{"formula": "monoclinic Ca4N4SeS", "sg": "No. 5", "xc": "PBEsol+D3(BJ)", "formation energy [eV per atom]": -1.30}